Calculated properties

## low-cristobalite SiO₂ (101) facet terminated by single silanols at 4.9/nm², surface O atom (bonded to Si, and to Ta of the adsorbate; 0.1 Å above the adsorbate-free surface's top heavy atom) beside reacted Ta(NtBu)(NMe2)3 (turned into C10H29N4Ta (with H2 from the slab, on O)), adsorbate coverage of 0.61 per nm²
PBEsol ΔSCF on r2SCAN+rVV10 geometries results
remark: its lab check passed, but had no case like this; other products may be lower
O 1s core ionization energy (relative to the vacuum level of the surface with no adsorbate, calibrated using one experimental peak): 536.74 eV
XPS chemical shift of O 1s from the substrate component: -1.20 eV